Computed values

GGA-PBEsol run on ordered Mg0.25Cd0.75S0.5Se0.5 in Cm finished: volume per atom = 25.8 Å³/atom
DFT-LDA run on ordered In0.625Ga0.375P0.75As0.25 in Pm, neutral vacancy on the P sublattice (site 5 of 6), 32-atom cell (remark: doubtful) finished: total magnetization of the cell = 0.368 Bohr magnetons, largest local magnetic moment (spin contribution) = 0.041 Bohr magnetons
HSE run on Ni3Si4 in R-3m, (11-20) surface, 9.0 Å film (remark: doubtful: it includes the strain energy of another functional's geometry) finished: surface energy per unit area = 1.71 J m-2
GGA-PBEsol run on Mg-Cu-Zn compound MgCu3Zn2, film, in (10-10) orientation,, about 11 Å thick, with Pt for the outermost Cu finished: E_vac − EF = 4.57 eV
r2SCAN+SOC run on Y-Ti-Rh compound YTi2Rh3 in P4/mmm finished: density of electronic states g(E) within roughly 0.2 eV on either side of the Fermi level = 0.592 states/eV per atom
r²SCAN run on CaNi2P2O8 in R-3, Ca-site Ba, 1 in 4 finished: substitution energy = -0.85 eV
TM run on palladium tungsten phosphide (PdWP2) in P6_3/mmc finished: density of electronic states g(E) within roughly 0.4 eV on either side of the Fermi level = 0.288 states/eV per atom
HISS run on manganese nickel sulfide (MnNiS4), S-site P (next to 1 Mn and 2 Ni) in a sheet, 1 in 24 finished: total magnetization of the cell = 19 Bohr magnetons, largest local magnetic moment (spin contribution) = 3.536 Bohr magnetons
WC run on Fe-Ni-Pt compound Fe2NiPt in P4/mmm finished: net magnetization = 1.59 μB per atom
EAM (force field) run on CoPt2Cu4 in Immm, (010) surface, 7.2 Å film finished: surface energy per unit area = 2.16 J m-2
r2SCAN+rVV10 run on PdSe6Cl2 in P2_1/c, neutral Cl on the Pd site, 36-atom cell finished: average outward relaxation of the first-neighbor shell around the defect = 0.369 Å, maximum host-atom displacement Δr_max = 0.844 Å
r2SCAN+D3(BJ)-ATM run on Ga2AlPSb2 in I-4m2, neutral Ga on the Sb site, 30-atom cell, from the pure elements (remark: doubtful: it includes the strain energy of another functional's geometry) finished: E_f = 1.83 eV
r2SCAN+D3(BJ) run on Hg4SeS3 in Pm (remark: doubtful: the cell and its end members may not have kept one structure) finished: formation energy referenced to the Pnma phases of HgS and HgSe = 3.802 meV per atom
GGA-PBEsol run on Hf3CN2 in P-1, neutral N-on-C antisite, 24-atom cell finished: density of electronic states g(E) within roughly 0.4 eV on either side of the Fermi level = 0.266 states/eV per atom
DFT-LDA run on Mg2GeO4 in Fd-3m finished: calculated Eg = 3.24 eV; vs experimental value: Mg2GeO4 (spinel, Fd-3m): optical gap = 5.1 eV (film, spectroscopic ellipsometry)
GGA-PBEsol run on zirconium nickel silicide (ZrNiSi) in Imm2, (100) slab, 5.9 Å film finished: surface energy per unit area = 2.44 J m-2